DFT results

* amorphous SiO2 with 4.1 OH per nm², reaction O-H* + O-Ta(NtBu)(NMe2)2* → (O)2Ta(NtBu)(NMe2)* + HNMe2 (later ligand exchange; following O-H* + Ta(NtBu)(NMe2)3 → O-Ta(NtBu)(NMe2)2* + HNMe2; the grafted Ta is bonded to one O of the surface), 1.45 nm² cell: HSE06-D3(BJ)//r2SCAN+rVV10 (remark: one patch of a glass that a learned potential made) calculated thin-slab E_g including surface states prior to reaction 5.12 eV, E_HOMO (slab, vs. vacuum, before reaction) -6.18 eV, pre-reaction slab LUMO (vs. vacuum) -1.06 eV, calculated band gap E_g of the thin slab with surface states at the transition-state geometry 5.22 eV
* β-phase Si3N4 (0001) surface functionalized with fluorine at 6.0 atoms/nm² and NH at 6.0 groups/nm², etch step (*N)2(*NH)SiF + HF(g) → (*N)(*NH)SiF2 + *NH (HF breaking the Si-N back bond (to *N)), supercell cross-section 1.50 nm²: HSE06-D3(BJ)//r2SCAN+rVV10 (remark: one edge is a state of the slab's back; the product has a lower form) calculated gap between the highest occupied and lowest unoccupied levels of the thin slab with adsorbed products, including surface states 5.01 eV